Calculated properties

With r²SCAN+rVV10, we obtain for the reaction Zr-O + HCl → Zr-Cl + H-O of one molecule with one Zr-O bond in amorphous Zr2Al2O7 (at one 2.06 Å bond picked for a low transition state, with the attacked Zr bonded to 7 O, and the leaving O to 1 Al and 2 Zr at angles of 101° and 137° to the bond, before the molecule comes) (remark: a learned potential made the glass) a Bader atomic charge Q of the attacked zirconium centre of 2.66 e and a partial charge (Bader) on the leaving O of -1.43 e.